Simulation summary

Task: estimate the GGA-PBEsol result for the (100) facet of Ga4AlP5 (I-4m2, no. 119) (thickness t = 5.8 Å).
Answer: conduction band minimum below the vacuum level 5.1 eV

Q: What does r²SCAN give for hexagonal Lu2O3?
A: The hole effective mass (harmonic mean over directions) is 0.938 m_0 and the Γ-point frequency of the computational cell's topmost phonon branch is 627.3 1/cm.

Q: What does GGA-PBE give for Sn substituting for Al (site 2 of 4) in Al4HfZrC5 (Cm) (1 in 12)?
A: The lattice parameter a is 5.818 Å, the lattice constant b is 3.359 Å, the unit cell dimension c is 13.94 Å, the ⟨d⟩ from the doped site to its 4 NNs is 2.152 Å and the ΔV/V (per-atom volumes) is 1.993 %.

Q: What does PBE+D3(BJ) give for a two-dimensional crystal of In2SeS (R3m, no. 160) (layer count 2) (remark: doubtful)?
A: The conduction band minimum below the vacuum level is 4.9 eV.